Computed values

| formula | symmetry | theory | calculated Eg sampled on the k-grid (possibly larger than the full-zone gap, set to 0 when less than 0.1 eV) [eV] |
|---|---|---|---|
| SrNiSe2O6 | C2/c | PBE+U | 2.60 |
| Ag2CrO2F | C2/m, no. 12 | DFT-r2SCAN | 0.68 |
| potassium barium cobalt oxide KBaCoO3 | Cmce, no. 64 | PBE+U | 1.63 |
| intermetallic Eu3Pd6Sn5 | Pmmn, no. 59 | PBE+U | 0.00 |